* amorphous SiO2 with 4.1 OH/nm², reaction O-[C5H13O2Si]* + MoF6 → O-MoF5* + [C5H13O2Si]F at a full inhibitor layer of trimethoxy(propyl)silane (bound by Si(nPr)(OMe)3 + H* → SiC5H13O2* + CH4O; 2.8 per nm²), A = 1.45 nm², P = 10 Pa: transition-state theory on r²SCAN+rVV10 (remark: not checked against measurements; an unconfirmed saddle; one patch of a glass that a learned potential made; the slab has a lower form; with estimated vibrations) log10 of the net rate per site in s⁻¹ at 250 °C, ignoring competing reactions -9.8, log10 of the net rate per site in s⁻¹ at 400 °C, ignoring competing reactions -7.4, log10 of the net rate per site in s⁻¹ at 550 °C, ignoring competing reactions -5.9
* bare TiN(100), reaction [C4H9O3P]H* + MoOCl4 → [C4H9O3P]MoOCl3* + HCl at a full inhibitor layer of butylphosphonic acid (bound by BuPO3H2 → PC4H10O3* + ½ H2; 5.6 per nm²), 1.78 nm² cell, gas at 10 Pa: transition-state theory on r²SCAN+rVV10 (remark: not checked against measurements; each molecule is taken to wait as the bound ion; from a constrained structure, not a true saddle; its electronic state is in doubt; the adsorbed precursor is ionized, so this holds only at about one per cell; the final products' energy is unknown; with estimated vibrations) log10 of the net rate per site in s⁻¹ at 250 °C, ignoring competing reactions -48.2, log10 of the net rate per site in s⁻¹ at 400 °C, ignoring competing reactions -37.4, log10 of the net rate per site in s⁻¹ at 550 °C, ignoring competing reactions -30.9
* amorphous Al2O3 with 7.2 OH/nm², reaction [C4H12NSi]* + Mo(CO)6 → [C4H12NSi]Mo(CO)5* + CO at a full inhibitor layer of bis(dimethylamino)dimethylsilane (bound by SiMe2(NMe2)2 + H* → SiC4H12N* + C2H7N; 1.8 per nm²), A = 1.11 nm², P = 10 Pa: transition-state theory on HSE06-D3(BJ)//r²SCAN+rVV10 (remark: not checked against measurements; an unconfirmed saddle; one patch of a glass that a learned potential made; the slab has a lower form; with estimated vibrations) log10 of the net rate per site in s⁻¹ at 150 °C, ignoring competing reactions -18.0, log10 of the net rate per site in s⁻¹ at 250 °C, ignoring competing reactions -14.7, log10 of the net rate per site in s⁻¹ at 350 °C, ignoring competing reactions -12.5
* amorphous HfO2 with 6.7 OH/nm², reaction O-[C6H11]* + HfCl4 → O-HfCl3* + [C6H11]Cl at a full inhibitor layer of 3-hexyne (bound by hexyne + H* → C6H11*; 2.5 per nm²), A = 1.19 nm², P = 10 Pa: transition-state theory on rev-vdW-DF2//r²SCAN+rVV10 (remark: not checked against measurements; from a constrained structure, not a true saddle; one patch of a glass that a learned potential made; the separated products may be too high; with estimated vibrations) log10 of the net rate per site in s⁻¹ at 150 °C, ignoring competing reactions -11.0, log10 of the net rate per site in s⁻¹ at 250 °C, ignoring competing reactions -8.9, log10 of the net rate per site in s⁻¹ at 350 °C, ignoring competing reactions -7.5
* NH2/NH-terminated amorphous Si3N4 (4.3 NH2/nm², 4.3 NH/nm²), reaction Mo(CO)6 → MoC6O6(NH2)* (in which the surface's Si-N bond parts, with what it took from the surface in brackets) at a full inhibitor layer of benzenethiol (bound by PhSH + NH2* → C6H5S* + NH3; 3.4 per nm²), less one molecule per cell,, A = 1.16 nm², P = 10 Pa: transition-state theory on ωB97M-V//r²SCAN+rVV10 (remark: not checked against measurements; its edge-sharing tetrahedra may be unusually reactive; one patch of a glass that a learned potential made; the product can fall back, so it assumes a further step that takes 1 s; the slab has a lower form; with estimated vibrations) log10 of the net rate per site in s⁻¹ at 150 °C, ignoring competing reactions -16.5, log10 of the net rate per site in s⁻¹ at 250 °C, ignoring competing reactions -13.4, log10 of the net rate per site in s⁻¹ at 350 °C, ignoring competing reactions -12.3
* bare tungsten(110), reaction Zr(NMe2)4 → Zr(NMe2)3* + NMe2* (Zr(NMe2)4 = tetrakis(dimethylamido)zirconium) at a full inhibitor layer of acetic acid (bound by AcOH → C2H3O2* + ½ H2; 7.4 per nm²), A = 1.48 nm², P = 10 Pa: transition-state theory on optB88-vdW//r²SCAN+rVV10 (remark: not checked against measurements; from a constrained structure, not a true saddle; the final products' energy is unknown; the inhibitors move aside, over an unknown barrier; with estimated vibrations) log10 of the net rate per site in s⁻¹ at 150 °C, ignoring competing reactions -74.1, log10 of the net rate per site in s⁻¹ at 250 °C, ignoring competing reactions -61.2, log10 of the net rate per site in s⁻¹ at 350 °C, ignoring competing reactions -52.4
* bare molybdenum(110), reaction MoCl5 → MoCl4* + Cl* at a full inhibitor layer of trimethoxy(propyl)silane (bound by Si(nPr)(OMe)3 → SiC5H13O2* + CH2O* + ½ H2; 2.0 per nm²), less one molecule per cell,, A = 1.54 nm², P = 10 Pa: transition-state theory on rev-vdW-DF2//r²SCAN+rVV10 (remark: not checked against measurements; its electronic state is in doubt; the product can fall back, so it assumes a further step that takes 1 s; with estimated vibrations) log10 of the net rate per site in s⁻¹ at 250 °C, ignoring competing reactions -1.4, log10 of the net rate per site in s⁻¹ at 400 °C, ignoring competing reactions -1.1, log10 of the net rate per site in s⁻¹ at 550 °C, ignoring competing reactions -0.9
* bare ruthenium(0001), reaction SiH4 → SiH3* + H*, A = 1.01 nm², P = 10 Pa: transition-state theory on rev-vdW-DF2//r²SCAN+rVV10 (remark: this method missed its lab check on sticking probabilities; a lower, reacted state exists; an upper limit; no saddle was found; other bonds change too) log10 of the net rate per site in s⁻¹ at 150 °C, ignoring competing reactions 4.7, log10 of the net rate per site in s⁻¹ at 250 °C, ignoring competing reactions 4.6, log10 of the net rate per site in s⁻¹ at 350 °C, ignoring competing reactions 4.6, log10 of the net rate per site in s⁻¹ at 450 °C, ignoring competing reactions 4.5
* bare copper(111), reaction [C2H3O2]* + Hf(MeCp)2Me(OMe) → Me* + [C2H3O2]Hf(MeCp)2(OMe)* (Hf(MeCp)2Me(OMe) = methoxo(methyl)bis(methylcyclopentadienyl)hafnium) at a full inhibitor layer of acetic acid (bound by AcOH → C2H3O2* + ½ H2; 6.7 per nm²), less one molecule per cell,, A = 1.48 nm², P = 10 Pa: transition-state theory on r²SCAN+rVV10 (remark: not checked against measurements; an unconfirmed saddle; with estimated vibrations) log10 of the net rate per site in s⁻¹ at 150 °C, ignoring competing reactions -9.0, log10 of the net rate per site in s⁻¹ at 250 °C, ignoring competing reactions -8.0, log10 of the net rate per site in s⁻¹ at 350 °C, ignoring competing reactions -7.4